Calculations on B_C substitutional defect at a 90° Shockley partial with C core in cubic SiC (F-43m) (Burgers vector 1/6⟨112⟩, line along ⟨110⟩, glide plane (111), core structure: glide set, with the double-period reconstruction, one defect per 12.3 Å of line) with r2SCAN yield a distance from B to its nearest atom (at the core, charge 0) of 1.63 Å, a Löwdin charge of B (at the core, charge 0) of -0.53 e, a Hirshfeld moment of B (at the core, charge 0) of 0.24 μB, a distance of its best site from the core's centre (charge 0) of 0.7 Å and an excess Voronoi volume of its best site in the clean core (charge 0) of -4.4 %. With r2SCAN, we obtain for B_Ga at the As core of the 90° Shockley partial dislocation in cubic GaAs (F-43m) (Burgers vector 1/6⟨112⟩, line along ⟨110⟩, glide plane (111), core structure: glide set, with the double-period reconstruction, one defect per 16.0 Å of line) a distance from B to its nearest atom (in the bulk, charge 0) of 2.17 Å, a Löwdin charge of B (in the bulk, charge 0) of -0.37 e and a relaxation volume (in the bulk, charge 0) of -21.4 Å³.